DFT results

With r²SCAN, we obtain for Mo at the Σ9 symmetric tilt GB in fcc Rh with boundary plane (221) and tilt axis [1-10] (on Rh sites, solute coverage 1.15 atoms/nm²) a min. Mo-Rh interatomic distance, d_min of 2.62 Å, a molybdenum solute charge by Bader partitioning of 1.10 e and an extra boundary-normal displacement of the grains compared with the clean boundary (positive = expansion) of 0.01 Å.